VMo2N3 (space group P-3m1) by SevenNet-0 (machine-learned potential) => mean atomic volume 9.7 A^3/atom